Compound, Symmetry, System, Theory, Remark, Result
amorphous Si3N4 slab terminated by F (4.3 per nm²) and NH (4.3 per nm²), -, "reaction N-H* + Hf(NMe2)4 → N-Hf(NMe2)3* + HNMe2 (Hf(NMe2)4 = tetrakis(dimethylamido)hafnium), surface cell area 1.16 nm², p = 10 Pa", transition-state theory on optB88-vdW//r2SCAN+rVV10, r2SCAN+rVV10 missed its lab check on sticking probabilities; crowded by its periodic images; its edge-sharing tetrahedra may be unusually reactive; one patch of a glass that a learned potential made; the slab has a lower form; with estimated vibrations, Arrhenius activation energy of the reaction from the adsorbed state at 250 °C 0.51 eV; log10 of the rate constant from the adsorbed state in s⁻¹ at 250 °C 7.1; log10(k_−1/s⁻¹) for the reverse step at 250 °C 3.2; log10 of the reactive sticking probability at 250 °C -1.9
monoclinic ZrO2, "P2_1/c, monoclinic", "hydrogen interstitial defect adjacent to a hydrogen interstitial defect (H_i–H_i), charge +1, spin 1/2, about C1 symmetry, nucleus: Zr with 7 O at 2.07 to 2.27 Å, 3.25 Å from the atom with the most spin", r2SCAN on HSE06 geometries, "hardly checked against measurements for such a metal; this charge is never the stable one; the orbital term is left out, and may be large; the isotropic part lacks core polarization; in a test radical the isotropic part was over 25% off the all-electron value", ⁹¹Zr anisotropic hyperfine coupling constant b (A∥ = a + 2b) -5.15 MHz
the reaction Mo(HF)N* → MoN* + HF* on Mo/N-terminated β-Mo2N(001), -, -, harmonic transition-state theory on optB88-vdW//rev-vdW-DF2, the same calculation in rev-vdW-DF2 missed its lab check on barriers, decadic logarithm of the forward rate coefficient in s⁻¹ at 200 °C 9.8; decadic logarithm of the forward rate coefficient in s⁻¹ at 300 °C 10.3; decadic logarithm of the forward rate coefficient in s⁻¹ at 400 °C 10.7; log10 of the backward rate constant in site⁻¹ s⁻¹ at 300 °C and unit coverages 12.5
Al3Sc, "Pm-3m, cubic", "Li impurity, rich limits from the elemental reference phases or the onset of spontaneous vacancy formation, neglecting secondary compound phases", r2SCAN meta-GGA, this method missed its lab check, "activation energy for Al-vacancy-mediated diffusion at equilibrium under Al-rich conditions, referenced to the most stable site 3.26 eV; activation energy for Al-vacancy-mediated diffusion at equilibrium under Sc-rich conditions, referenced to the most stable site 2.04 eV"
Ti_i (within the layer) in free-standing single-layer InSe, -, -, r2SCAN+rVV10, the same atoms are lower as another defect; not checked against measurements, binding energy of the free neutral atom to the sheet (positive if bound) 2.85 eV
wurtzite GaN with Sr on 12.5% of the cation sites and Sn on 12.5% of the cation sites, -, "stress-free, one quasi-random Ga36Sr6Sn6N48 cell", r2SCAN+rVV10, "not checked against measurements; the gap is narrow, which makes responses unsure", piezoelectrically stiffened longitudinal sound velocity along the c axis 6.88 km s⁻¹
SiO2(101) (α-cristobalite) with 4.9 F nm⁻², -, "ligand transfer F* + SiCl4 → Cl* + SiFCl3, which hands Cl to a top Si atom (originally bonded to 3 O and 1 F), surface area of 1.63 nm² per cell", r2SCAN+rVV10, -, Bader charge of the reacting F atom at the transition state -0.90 e; Bader charge of the reacting Cl atom at the transition state -0.72 e
Ta2O5 in the amorphous state, -, "reaction Ta-O + HF → Ta-F + H-O of one molecule with one Ta-O bond, single typical site: bond length 2.07 Å, Ta under attack with 6 O neighbors, departing O with 3 Ta neighbors and angles to the bond of 106° and 106°", r2SCAN+rVV10, a learned potential made the glass, ZPE correction to the energy of the unreacted molecule next to the bond (relative to the free gas and bare glass) 0.08 eV